Formula & Space group & Case & Method & Result \\
\hline
monoclinic CoNi$_3$Ge$_2$Si$_2$ & Pm & - & GGA-PBE & volume per atom 12.9 A^3/atom \\
WRuIrCo & Pmmm & +1.5% uniaxial strain along [100] & revPBE & near-Fermi-level density of states (DOS, window half-width ≈ 0.2 eV) 0.524 states/eV per atom; average Fermi velocity 4.710 10⁵ m/s \\
SnBi2Te4 & - & sheet & LDA & CBM depth below vacuum 4.56 eV \\
cubic CSiO$_4$ & F-43m & - & MACE-MPA-0+D3(BJ) (machine-learned potential) & Hill shear modulus 70.46 GPa; Young's modulus (Voigt–Reuss–Hill average) 187.7 GPa; single-crystal elastic constant C11 239.1 GPa; single-crystal elastic constant C12 159.5 GPa; single-crystal elastic constant C44 103.2 GPa; VRH Poisson's ratio 0.332 \\